## P63mc 4H-SiC with 6.25% In occupancy of the Si sublattice (3.0×10²¹ cm⁻³), ordered array of neutral impurities on hexagonal (h) sites, 4 nearest-neighbor C, pure host's r2SCAN lattice, local symmetry 3m, spin-orbit coupling neglected
HSE06 on r2SCAN geometries results
remark: not checked against measurements; another form is close in energy, and other methods may prefer it; unreliable, as the coarse k-mesh may polarize the carriers falsely; its carriers are neither clearly free nor bound
spin splitting of the conduction band edge (minority minus majority): 0.031 eV

## bulk GaN (P63mc) in which zinc occupies 6.25% of the gallium positions (impurity density 2.7×10²¹ cm⁻³), periodic dopants in the neutral charge state, lattice vectors of the r2SCAN-relaxed undoped host, spin-orbit effects omitted
HSE06 on r2SCAN geometries results
remark: not checked against measurements; unreliable, as the coarse k-mesh may polarize the carriers falsely; its carriers are neither clearly free nor bound
spin splitting of the conduction band edge (minority minus majority): 0.027 eV